{"compound": "Al3Y9S2O", "space_group": "P-3m1", "method": "HSE06", "remark": "doubtful: the cell and its end members may not have kept one structure", "enthalpy of mixing ΔH_mix from the Pm-3m end members Y3AlO and Y3AlS [meV atom⁻¹]": 8.751}